formula; space group; system; functional; remark; result; expt.
ZrGeSb; P4/nmm; keeping the TiGeSb lattice; rev-vdW-DF2; -; calculated band gap Eg 0.00 eV; -
WC-type NbN; P6̄m2; -; GGA-PBEsol; doubtful; "basal-plane resistivity due to electron-phonon scattering at 300 K 27.42 μΩ·cm; ρph(300 K) along c 39.02 μΩ·cm; electron-phonon coupling parameter 0.101; 300 K electron mean free path 21.27 nm"; NbN (phase not stated): resistivity = 60 μΩ cm (300 K, prepared by powder nitridation), electron–phonon coupling constant = 0.95 (femtosecond pump-probe reflectivity)